GGA-PBE predicts that RhPt2Ni (P3m1) has a density of states N(E) averaged over approximately E_F ± 0.2 eV of 1.687 states/eV per atom, a mean Fermi velocity ⟨v_F⟩ of 2.874 10⁵ m/s, a spin polarization near E_F of -30.79 %, a largest atomic spin magnetic moment of 0.893 μB, a direction-averaged Drude plasma frequency of 6.418 eV and a free-carrier plasma energy in the ab plane of 6.910 eV.